| Formula | Symmetry | Case | Functional | Remark | Result |
|---|---|---|---|---|---|
| WSnS3Se(110) slab | No. 44 | slab thickness = 15.3 Å | mBEEF | - | density of states within about 0.2 eV of the Fermi energy 0.344 states/eV per atom |
| HfTaV2S8 | No. 10 | 2D form, 2 ML | r2SCAN+D3(BJ) | - | density of states within about 0.2 eV of the Fermi energy 0.348 states/eV per atom; spin polarization near the Fermi level 84.16 %; largest atomic spin magnetic moment 1.446 Bohr magnetons |
| V2PtSi2(100) slab | No. 127 | slab thickness = 12.4 Å | r²SCAN | doubtful | density of states within about 0.2 eV of the Fermi energy 0.561 states/eV per atom; spin polarization near the Fermi level 14.09 %; largest atomic spin magnetic moment 2.215 Bohr magnetons |
| W3Cr | Fm-3m | (110) surface, 6.5 Å film | SCAN+rVV10 | doubtful | density of states within about 0.2 eV of the Fermi energy 0.889 states/eV per atom |
| WPt4 | No. 87 | - | r²SCAN | - | density of states within about 0.2 eV of the Fermi energy 0.803 states/eV per atom |
| MgV4AlC2(11-20) slab | No. 187 | slab thickness = 5.8 Å | r²SCAN | - | density of states within about 0.2 eV of the Fermi energy 0.669 states/eV per atom |
| Ni2AuSn4(10-11) slab | No. 166 | slab thickness = 3.6 Å | HSE06 | doubtful | density of states within about 0.2 eV of the Fermi energy 0.523 states/eV per atom |
| Ti2Al(10-10) slab | No. 189 | slab thickness = 17.3 Å | HSE06 | - | density of states within about 0.2 eV of the Fermi energy 0.368 states/eV per atom |
| Hf2RuAu6(001) slab | No. 12 | slab thickness = 12.4 Å | HSE06 | - | density of states within about 0.2 eV of the Fermi energy 0.249 states/eV per atom |
| La2Cu2O5(100) slab | No. 12 | slab thickness = 18.3 Å | OFR2 | - | density of states within about 0.2 eV of the Fermi energy 0.279 states/eV per atom |
| Mg2ScZn(110) slab | No. 99 | slab thickness = 4.4 Å | vdW-DF | - | density of states within about 0.2 eV of the Fermi energy 0.855 states/eV per atom |
| dicobalt carbide | No. 58 | - | LDA | - | density of states within about 0.2 eV of the Fermi energy 0.934 states/eV per atom |
| Zr2PtGa2 | No. 127 | - | PBEsol | - | density of states within about 0.2 eV of the Fermi energy 0.372 states/eV per atom; arithmetic mean of the Voigt and Reuss shear moduli 79.41 GPa; E_Hill 203.3 GPa; elastic modulus C11 232.2 GPa; elastic modulus C12 153.9 GPa; elastic modulus C13 98.84 GPa |
| Ba3In2Ge2 | No. 71 | - | r²SCAN | - | density of states within about 0.2 eV of the Fermi energy 0.365 states/eV per atom |
| TaZn3(0001) slab | No. 194 | slab thickness = 15.5 Å | r²SCAN | - | density of states within about 0.2 eV of the Fermi energy 0.471 states/eV per atom |
| FeCo2Pt(100) slab | No. 119 | slab thickness = 3.6 Å | HSE06 | - | density of states within about 0.2 eV of the Fermi energy 0.243 states/eV per atom; spin polarization near the Fermi level 1.31 %; largest atomic spin magnetic moment 3.466 Bohr magnetons |
| ScHfIrPd(110) slab | No. 216 | slab thickness = 6.9 Å | HSE06 | - | density of states within about 0.2 eV of the Fermi energy 0.594 states/eV per atom |
| Hf3NbC2Si2(11-20) slab | No. 156 | slab thickness = 4.8 Å | TM | - | density of states within about 0.2 eV of the Fermi energy 0.736 states/eV per atom |
| Hf6Al2N | No. 225 | - | PBEsol | - | density of states within about 0.2 eV of the Fermi energy 0.921 states/eV per atom; arithmetic mean of the Voigt and Reuss shear moduli 52.09 GPa; E_Hill 138.8 GPa; elastic modulus C11 177.1 GPa; elastic modulus C12 119.0 GPa; elastic modulus C44 76.97 GPa |
| LaRhGa3(100) slab | No. 107 | slab thickness = 4.3 Å | HISS | - | density of states within about 0.2 eV of the Fermi energy 0.818 states/eV per atom |
| Pt6Cu5Al(010) slab | No. 65 | slab thickness = 11.7 Å | HSE06 | - | density of states within about 0.2 eV of the Fermi energy 0.275 states/eV per atom |
| ScTeSe4 | No. 12 | 2D form, 2 ML | rVV10 | - | density of states within about 0.2 eV of the Fermi energy 0.480 states/eV per atom |
| Zr3C2O(010) slab | No. 12 | slab thickness = 4.9 Å | HSE06 | - | density of states within about 0.2 eV of the Fermi energy 0.215 states/eV per atom |
| PtAl | - | (110) surface slab, approx. thickness 9 Å, In instead of the outermost Al | LDA | - | density of states within about 0.2 eV of the Fermi energy 0.473 states/eV per atom |
| Sc6Rh5Ge(001) slab | No. 71 | slab thickness = 13.7 Å | r2SCAN+rVV10 | - | density of states within about 0.2 eV of the Fermi energy 0.520 states/eV per atom |
| SrCoSi | No. 129 | - | r²SCAN | - | density of states within about 0.2 eV of the Fermi energy 0.521 states/eV per atom |
| NbGa(001) slab | No. 141 | slab thickness = 14.8 Å | r2SCAN+SOC | - | density of states within about 0.2 eV of the Fermi energy 0.613 states/eV per atom |
| Sc3Te2Se2(110) slab | No. 12 | slab thickness = 11.1 Å | v2-sregTM | - | density of states within about 0.2 eV of the Fermi energy 0.318 states/eV per atom |
| BaZnSn | No. 194 | - | GAM | - | density of states within about 0.2 eV of the Fermi energy 0.417 states/eV per atom |
| ScHfZn2(110) slab | No. 123 | slab thickness = 6.9 Å | r²SCAN | - | density of states within about 0.2 eV of the Fermi energy 1.051 states/eV per atom |
| Ti2NbMo3 | No. 38 | - | r2SCAN-L | - | density of states within about 0.2 eV of the Fermi energy 0.896 states/eV per atom |
| HfNb2Se6 | No. 12 | - | r2SCAN+D3(BJ) | - | density of states within about 0.2 eV of the Fermi energy 0.526 states/eV per atom |